DFT results

1. SrC2 (No. 12): r²SCAN+rVV10 ΔH_f -0.14 eV atom⁻¹ [expt.: SrC2 (I4/mmm): formation enthalpy = -18 kcal/mol (298 K)]
2. Zn2SiTe4 (I-4): r²SCAN+rVV10 ΔH_f -0.33 eV atom⁻¹
3. NbVS3 (P-1): r²SCAN+rVV10 ΔH_f -1.37 eV atom⁻¹
4. 1T-TiTe2 (P-3m1): optB86b-vdW ΔH_f -0.71 eV atom⁻¹ [expt.: formation enthalpy = -50.9 kcal/mol]